Simulation summary

MgV₄O₈ [C2] / r2SCAN+U / shear modulus G: 60.1 GPa / elastic modulus (E): 157 GPa / Poisson ratio: 0.30 / density: 4.06 g/cm^3 / bulk modulus: 131 GPa / AU: 0.48
LaAl₁₂ [I4/mmm] / r2SCAN / shear modulus G: 35.4 GPa / elastic modulus (E): 93.1 GPa / Poisson ratio: 0.31 / density: 3.33 g/cm^3 / bulk modulus: 83.1 GPa / AU: 0.38